monoclinic GaAlO3 (space group Cm), neutral vacancy on the gallium sublattice (6-fold site), 30-atom simulation cell
functional: LDA
total magnetization of the cell: 3 Bohr magnetons
maximum spin magnetic moment on a single atom: 0.291 Bohr magnetons

TaNbV2O10 (space group Pm), neutral O vacancy (site 8 of 8), 28-atom cell
functional: PBE
remark: doubtful
total magnetization of the cell: 2 Bohr magnetons

Ga3P2As (space group Imm2), neutral Ga-on-As antisite, 30-atom cell
functional: PBEsol
remark: doubtful
total magnetization of the cell: 0.244 Bohr magnetons
maximum spin magnetic moment on a single atom: 0.036 Bohr magnetons

zinc-blende InAs (space group F-43m), neutral As interstitial, 32-atom cell
functional: optB88-vdW
remark: doubtful: the moment doesn't fit the electron count, so bands are partly filled on this k-mesh
total magnetization of the cell: 0.853 Bohr magnetons
maximum spin magnetic moment on a single atom: 0.230 Bohr magnetons